First-principles data

We ran HSE12s on ZnN6 (P21/c) and found that its computed band gap is 5.1 eV.

We ran sX-LDA on Rb2KInBr4 (P2/m) (+2% uniaxial strain along [001]) and found that its computed band gap is 3.4 eV.

When HfW2O8 (P-3m1) is calculated with r2SCAN+D3(BJ)-ATM+SOC, the computed band gap is 4.1 eV.

When Sn2As2Te5 (P-3m1) (-2% biaxial strain in the (0001) plane) is calculated with mTASK, the computed band gap is 0.2 eV.

When LaAg2GaS4 (I-4) is calculated with HSE12s, the computed band gap is 2.7 eV.

When NbNi2 (Fmmm) is calculated with rVV10, the computed band gap is 0.0 eV.

When PtCuAsS2 (Cmc21) (on the lattice of PtCuPS2) is calculated with TASK (remark: doubtful: so small a gap may close between the k-points), the computed band gap is 0.1 eV.

We ran HSE06 hybrid DFT on V3Ir5 (Amm2) and found that its computed band gap is 0.0 eV.